crystal & space group & case & functional & result & lab value \\
\hline
pseudobrookite MgTi$_2$O$_5$ & - & +1.8% shear strain between [010] and [100] & LDA & calculated smallest direct gap 2.812 eV & unstrained MgTi2O5 (pseudobrookite, Cmcm): band gap 3.4 eV \\
Ta4Co3 & P6/mmm & - & PBEsol & near-Fermi-level density of states (DOS, window half-width ≈ 0.2 eV) 0.935 states/eV per atom & - \\
Na2ScH5 & P4/mmm & - & RPA@r2SCAN & formation energy from the elements -0.19 eV/atom & - \\
orthorhombic LaBi$_2$ & Pnma & - & SevenNet-l3i5 (machine-learned potential) & K$_0$ 51 GPa & - \\